trigonal PmSnSbO6 (P-31c) was studied in r2SCAN, where its ab-plane effective electron mass equals 0.38 m₀ and its conduction-band effective mass along c equals 0.47 m₀.